DFT results

face-centered cubic Pd by PBE → calculated VBM–CBM gap 0.00 eV [observed: band gap 0 eV (a metal, no gap)]
α-MgH2 (space group P42/mnm) by B3LYP → calculated VBM–CBM gap 5.47 eV
orthorhombic MoAg (space group Pmma) by revTPSS → calculated VBM–CBM gap 0.00 eV
rock salt BaSe (space group Fm-3m), ε_biax = +0.5% in the (001) plane by HSE06@PBE → calculated VBM–CBM gap 2.71 eV [observed: unstrained BaSe (NaCl structure, Fm-3m): band gap 3.42 eV (2 K, indirect, X-Gamma)]